- clean (0001) surface of ruthenium, surface Ru atom (bonded to 9 Ru, and to N of the adsorbate; 0.1 Å above the adsorbate-free surface's top heavy atom; one of 3 alike) beside reacted W(NtBu)2(NMe2)2 (split into C10H24N3W (on Ru) and C2H6N (on Ru)), adsorption density 0.63 nm⁻²: r2SCAN+rVV10 (remark: other products may be lower) Ru-Ru bond length (min) 2.64 Å, longest Ru–Ru bond length 2.89 Å, d(Ru–N_ads) 2.09 Å